Calculated properties

Task: estimate the r²SCAN result for YCuTe2 (space group P3m1).
Answer: bulk modulus 54 GPa

Q: What does r²SCAN give for AuCu3-type LuGa₃?
A: The bulk modulus is 77 GPa.

Q: What does r2SCAN+rVV10 give for CsPt₂Te₃ (space group R-3m, No. 166)?
A: The bulk modulus is 27 GPa.

Task: estimate the r²SCAN result for ZrCu₂Si₂ (space group I4/mmm, No. 139).
Answer: bulk modulus 155 GPa

Task: estimate the r²SCAN result for V₃AsN (space group Cmcm, No. 63).
Answer: bulk modulus 159 GPa

Task: estimate the r²SCAN result for CaYZn10 (space group Pmmm).
Answer: bulk modulus 82 GPa

Task: estimate the r²SCAN result for MgHg₃Te₄ (space group P-43m, No. 215).
Answer: bulk modulus 39 GPa

Task: estimate the r²SCAN result for Pd₃Cu₁₃ (space group P4/mmm, No. 123).
Answer: bulk modulus 167 GPa

Q: What does r2SCAN+rVV10 give for perovskite YScO₃?
A: The bulk modulus is 183 GPa.

Task: estimate the r²SCAN result for SbO(AsO₄) (space group P2₁2₁2₁, No. 19).
Answer: bulk modulus 67 GPa

Q: What does r2SCAN+rVV10 give for MgCd₂ZnTe₄ (space group I-4, No. 82)?
A: The bulk modulus is 44 GPa.

Task: estimate the r²SCAN result for Cd₂Si₂AsP₃ (space group C2, No. 5).
Answer: bulk modulus 79 GPa